First-principles data

With r2SCAN+rVV10 on rev-vdW-DF2 geometries, we obtain for an ordered monolayer of the alkene C13H24 (Si-H* + R-CH=CH2 → Si-CH2CH2R*, R = undec-10-enyl) on Si(111), with one H on each top Si atom (3.13 molecules per nm², 2 per cell) (remark: this kind of calculation missed its lab check; such changes were mostly too negative) a surface-dipole contribution to the work function change on coating (vacuum-level step, no band bending) of -0.48 eV.

With PW6B95-D3(BJ)//ωB97X-D3(BJ), we obtain for the initial complex of IrHF5 with AlH3 on the gas-phase ligand-exchange pathway to IrH2F4 + AlH2F (quartet) (remark: not checked against measurements; strong spin-orbit coupling is left out) an enthalpy at 298 K with respect to the infinitely separated reactants of -293.1 kJ/mol.

Calculations on the reaction CH3CH2CH3* → CH3CH2CH2* + H* on Al/Cu-terminated θ-CuAl2(101) with rev-vdW-DF2 yield a stretched C-H bond length in the TS geometry (bond breaking) of 1.64 angstrom, a magnitude of the imaginary frequency at the transition state in the rigid-slab approximation of 938 cm^-1, a net Bader charge of the adsorbate at the transition state of -0.55 e and a ΔZPE‡ (forward) of -0.18 eV.

Calculations on diffusion of the pair of substitutional Ag and a vacancy on Al sites along the Σ5 (210)[001] symmetric tilt grain boundary in L12 Al3Sc with r²SCAN (remark: not checked against measurements) yield an Em along [001] of 0.92 eV, an Em along [1-20] of 1.12 eV, a minimum migration barrier over directions, relative to the bulk value of -0.19 eV and a migration barrier in the easiest direction minus the bulk's, plus the segregation energy of -1.65 eV.

Calculations on a Zn atom (neighbours O at 1.85, 1.90 and 1.94 Å; nearest metal Zn at 2.73 Å; 2.59 Å from the defect) at an O vacancy (charge +2; the missing O was bonded to 1 In and 3 Zn; nearest metals Zn at 2.3 Å, In at 2.3 Å, Zn at 2.6 Å, Zn at 2.7 Å and Zn at 2.7 Å) in indium zinc oxide (amorphous, 1 In per 3 Zn) with r²SCAN (remark: such values missed their lab check; a learned potential made the glass) yield a zinc-67 quadrupolar coupling C_Q of 51.0 MHz and an asymmetry parameter η of the electric field gradient tensor of 0.51.

Calculations on GaAs (F-43m) with 6.25% of the As atoms replaced by Sb (1.4×10²¹ cm⁻³) (periodic array of neutral dopants, at the undoped r2SCAN lattice, no spin-orbit coupling) with r²SCAN (remark: not checked against measurements) yield a computed undoped host band gap of 0.925 eV and a computed minimum filled-to-empty band gap E_gap of the doped material across the Brillouin-zone sampling points of 0.933 eV.

With PBEsol on rescaled r2SCAN geometries, we obtain for an isolated 1.28 nm thick (001) slab of RhSi [Pnma] (16 atomic layers, both faces Si-terminated and cut 0.93 Å above the next Rh layer) a density of states at the Fermi level of 0.429 states/(eV atom).

Calculations on gaseous 4-MeOC6H4NH2 (name: 4-methoxyaniline) with G0W0@ωB97X-D3(BJ)//ωB97X-D3(BJ) yield an IE of occupied level 13, numbered from the top with degenerate levels merged of 15.8 eV, an IE of occupied level 14, numbered from the top with degenerate levels merged of 16.7 eV, an IE of occupied level 15, numbered from the top with degenerate levels merged of 17.2 eV, an IE of occupied level 16, numbered from the top with degenerate levels merged of 17.6 eV, an IE of occupied level 17, numbered from the top with degenerate levels merged of 19.2 eV and an IE of occupied level 18, numbered from the top with degenerate levels merged of 20.0 eV.

Calculations on the gas-phase silylation Ni(Me-amd)2 + SiH4 → Ni(Me-amd)(SiH3) + HMe-amd (HMe-amd: N,N'-dimethylacetamidine, Me-amd: N,N'-dimethylacetamidinate) with ωB97X-D3(BJ) yield a triplet-path activation entropy from the free reactants (298 K, 1 bar) of -115.9 J/(mol K) and a zero-point vibrational energy (ZPVE) contribution to the enthalpy of activation from the isolated reactants on the triplet surface of -3.3 kJ/mol.

Calculations on BAs [F-43m] (in shear on (001) along [110], other stresses relaxed) with r²SCAN yield a strain perpendicular to the slip plane at a shear strain of 28% of 6.5 %.

With HSE06 on r2SCAN geometries, we obtain for an O atom (bonded to 2 Ga and 1 Zn; 3.46 Å from the defect) at an O vacancy holding one H (charge +1; as H on metal; the missing O was bonded to 1 In, 2 Ga and 1 Zn; nearest metals Ga at 1.9 Å, In at 2.4 Å, Zn at 2.5 Å, Ga at 2.6 Å and Ga at 3.5 Å) in amorphous In-Ga-Zn oxide (In:Ga:Zn = 3:2:1) (remark: such values missed their lab check; a learned potential made the glass) a ¹⁷O quadrupole coupling C_Q (eQV_zz/h) of 4.47 MHz.

With GGA-PBEsol, we obtain for germanium atoms randomly occupying aluminum lattice sites in Al [Fm-3m] (5.8 per 100 lattice sites) an atomic RMSD from ideal lattice sites of 0.02 angstrom and a max. principal strain vs. ideal crystal of equal volume, any cell, ±2 % points of 1.3 %.

With r2SCAN on HSE06 geometries, we obtain for the complex formed by a nitrogen-on-boron antisite defect and a boron-on-nitrogen antisite defect in h-BN [P6_3/mmc] (at the measured lattice, charge -1, spin 1/2, about C1 symmetry, nucleus: N with 2 B at 1.38 to 1.45 Å and 1 N at 1.42 Å, part of the defect, 2.61 Å from the atom with the most spin) (remark: this charge is never the stable one) a ¹⁴N NQCC of 5.53 MHz and a net spin within the atom's Voronoi cell of 0.038 electrons.

With r2SCAN+rVV10, we obtain for Ti(NMe2)4 adsorbed on bare GaAs(110) (coverage 0.74 per nm², intact) (remark: this method missed its lab check) an adsorption energy, defined as E(adsorbate/surface) − E(surface) − E(free adsorbate) of -1.59 eV.

With harmonic transition-state theory on RPBE//rev-vdW-DF2, we obtain for the reaction MoI4* → MoI3* + I* on Si-terminated Mo3Si(110) precovered with 7.4 Cl per nm² (1.35 nm² cell) (remark: the layer rearranges into a higher form than its reference, and a lower one may exist; any barrier to entering the layer is left out; may be too fast, as any rise to the separated fragments isn't counted) a log10 of the reactive sticking probability at 300 °C, assuming no blocking by the layer of -14.4.

Calculations on an Si2=N• dangling bond near the Si3N4/Si(001) interface (3.3 Å into the amorphous Si3N4 from interface 2) with r²SCAN (remark: one site in one model; shallow levels aren't counted) yield a defect charge stable across the Si bandgap of -1 e.

With HSE06 on r2SCAN geometries, we obtain for an In atom (with a share of the trapped electrons; neighbours O at 2.04, 2.10 and 2.16 Å; nearest metal In at 2.77 Å; 2.69 Å from the defect) at interstitial H (charge -1; as a hydroxyl; nearest metals Zn at 2.5 Å, Zn at 2.5 Å, In at 2.7 Å, Zn at 2.7 Å and Zn at 2.8 Å) in amorphous In-Ga-Zn oxide (In:Ga:Zn = 1:1:4) (remark: such values missed their lab check, which had only other elements; a learned potential made the glass; metals trap two of the electrons, and in HSE06 such forms are almost never as stable as charge +1; includes a lasting rearrangement of the glass) an indium-115 quadrupolar coupling C_Q of -309 MHz and an asymmetry parameter η of the electric field gradient tensor of 0.78.

With r²SCAN, we obtain for ZrN [Fm-3m] (in tension along [111], other stresses relaxed) a relative change in volume ΔV/V0 under 15% tensile strain of 7.8 % and a relative change in volume ΔV/V0 under 17.5% tensile strain of 9.5 %.

With HSE06 on r2SCAN geometries, we obtain for an O atom (bonded to 2 Ga and 1 Zn; 3.38 Å from the defect) at an O vacancy (charge +2; the missing O was bonded to 1 Ga and 3 Zn; nearest metals Zn at 2.3 Å, Zn at 2.8 Å, Zn at 3.3 Å, Zn at 3.3 Å and Zn at 3.6 Å) in amorphous Ga-Zn oxide (Ga:Zn = 1:2) (remark: such values missed their lab check; a learned potential made the glass; includes a lasting rearrangement of the glass) a ¹⁷O quadrupole coupling C_Q (eQV_zz/h) of 5.05 MHz.

Calculations on an O atom (bonded to 2 Ga and 2 Zn; 2.55 Å from the defect) at an O vacancy holding two H (charge 0; as two H on metals; the missing O was bonded to 2 Ga and 1 Zn; nearest metals Ga at 1.8 Å, Ga at 1.9 Å, Zn at 2.5 Å, Ga at 2.6 Å and Zn at 3.2 Å) in a-In–Ga–Zn–O with cation ratio In:Ga:Zn = 1:3:6 with HSE06 on r2SCAN geometries (remark: such values missed their lab check; a learned potential made the glass) yield a ¹⁷O quadrupole coupling C_Q (eQV_zz/h) of 2.34 MHz.

Calculations on an In atom (bonded to 6 O at 2.07 to 2.41 Å) in amorphous In-Ga oxide (In:Ga = 3:1) (defect-free, quenched sample 8) with LAK on r2SCAN geometries (remark: such values missed their lab check, which had only other elements; a learned potential made the glass; the sign means little, as η is near 1) yield an indium-115 quadrupolar coupling C_Q of -141 MHz.

With r²SCAN, we obtain for a palladium-on-aluminum substitution in Ga7AlAs8 [F-43m] (an ordered alloy) (remark: this charge state isn't settled) a QTAIM charge of the Pd atom with the defect in the +1 charge state of -0.11 e.

With r²SCAN, we obtain for an O atom (bonded to 3 Ga; 3.67 Å from the defect) at an O vacancy holding one H (charge -1; as H on metal; the missing O was bonded to 1 In and 3 Ga; nearest metals Ga at 1.7 Å, Ga at 1.9 Å, Ga at 2.2 Å, In at 2.5 Å and Ga at 3.4 Å) in amorphous In-Ga oxide (In:Ga = 1:2) (remark: not checked against measurements; a learned potential made the glass; it may ionize in a larger cell; metals trap two of the electrons, and in HSE06 such forms are almost never as stable as charge +1; without the cell's charged background, about 0.2 eV higher per unit of positive charge; with the core hole its sign may differ) an initial-state oxygen 1s core-electron binding energy minus its mean value in the film without defects of -0.14 eV and a defect-induced initial-state shift in the O 1s binding energy of the same atom of -0.06 eV.

With harmonic transition-state theory on optB88-vdW//rev-vdW-DF2, we obtain for the elementary step CH3CH(CH3)OH* → CH3CH(CH2)OH* + H* on C6H6-covered Mo(110) with 1.7 preadsorbed C6H6 per nm² (1.75 nm² cell) (remark: the same calculation in rev-vdW-DF2 missed its lab check on clean surfaces' barriers; any barrier to entering the layer is left out; may be too fast, as any rise to the separated fragments isn't counted) a log10 of the reactive sticking probability at 300 °C, assuming no blocking by the layer of -4.2.

Calculations on an O vacancy near the interface of amorphous La2O3 on amorphous SiO2 (4.6 Å into the amorphous SiO2 from interface 2, at a site bonded to 2 Si) with r²SCAN (remark: one site in one model; shallow levels aren't counted; the defect moves or rebonds away from this site) yield a stable charge state at the a-La2O3 VBM of 2 e and a thermodynamically stable charge state for EF at the a-La2O3 CBM of 0.00 e.

Calculations on an O atom (bonded to 2 Si at 1.61 to 1.63 Å with an angle of 149°; 2.2 Å from the defect's centre; at the Si0.75Ge0.25/SiO2 interface at the channel's lower face) at a Si dangling bond (backed by two Ge and one O) with added Br (charge 0; 0.6 Å into the amorphous SiO2 from the Si0.75Ge0.25/SiO2 interface at the channel's lower face) in a stack of HfO2/SiO2 on Si0.75Ge0.25(001) strained to Si with HSE06 (remark: one small model of the interface; the alloy is an ordered stand-in) yield a ground-state IAO charge of O of -0.90 e.

Calculations on adsorbed IrCl3 on Ir(111) with preadsorbed Zn at 15.5 atoms/nm² (1.03 nm² cell) with RPBE//rev-vdW-DF2 (remark: the same calculation in rev-vdW-DF2 missed its lab check on clean surfaces; it may split as it lands) yield an energy of adsorption (negative = exothermic) of -2.27 eV and a change in adsorbate binding energy from the clean surface (positive = weakened, negative = strengthened) of 0.79 eV.

With r2SCAN with semicore states, we obtain for an In atom (bonded to 6 O at 2.10 to 2.24 Å) in indium zinc oxide (amorphous, 2 In per 1 Zn) (defect-free, quenched sample 8) (remark: such values missed their lab check, which had only other elements; a learned potential made the glass) an indium-115 quadrupolar coupling C_Q of 194 MHz.

Calculations on a bilayer of WSiGeN4 (N-Si-N-W-N-Ge-N from the bottom) on MoSi2N4 in AbBcBbA CbBaBbC stacking (sites lettered from the bottom, anions in capitals, strained to a common lattice) with r2SCAN+rVV10 (remark: not checked against measurements) yield an Ev(Γ) vs. top-surface vacuum level of -5.693 eV, a wavefunction weight on layer 1 from the bottom at the valence band edge Ev of 2 %, a wavefunction weight on layer 2 from the bottom at the valence band edge Ev of 98 %, a conduction band edge at K with respect to the vacuum level above the slab of -4.236 eV, a layer-resolved CBM weight (layer 1, numbered bottom to top) of 100 % and a layer-resolved CBM weight (layer 2, numbered bottom to top) of 0.00 %.

With harmonic transition-state theory on RPBE//rev-vdW-DF2, we obtain for the reaction Ru(dmbd)(CO)3* + O* → Ru(dmbd)(CO)2* + CO2* on Ru(10-15) (dmbd: 2,3-dimethylbutadiene) (remark: the barrier may be far too high, as the path may not begin at the reactant's lowest pose; only an estimate, as no saddle converged) a log10 k_fwd (s⁻¹ per site, unit coverages) at 200 °C of -0.5, a log10 k_fwd (s⁻¹ per site, unit coverages) at 300 °C of 1.9 and a log10 k_fwd (s⁻¹ per site, unit coverages) at 400 °C of 3.7.

Calculations on a Zn atom (bonded to 3 O; 3.15 Å from the defect) at an O vacancy (charge 0; the missing O was bonded to 2 Ga and 1 Zn; nearest metals Ga at 1.5 Å, Ga at 1.7 Å, Zn at 2.6 Å, Zn at 3.2 Å and Ga at 3.6 Å) in gallium zinc oxide (amorphous, 2 Ga per 1 Zn) with r²SCAN (remark: such values missed their lab check; a learned potential made the glass) yield a zinc-67 quadrupolar coupling C_Q of 51.9 MHz and an asymmetry parameter η of the electric field gradient tensor of 0.49.

Calculations on H elimination from cyclo[CH2CH2CH2CH2CH2]* to cyclo[CH2CH2CH2CH2CH]* + H* on HfSi(210) with Si termination (axes b < c < a) with rev-vdW-DF2 (remark: not checked against measurements) yield a reaction energy for separately adsorbed reactants and products of 0.49 eV.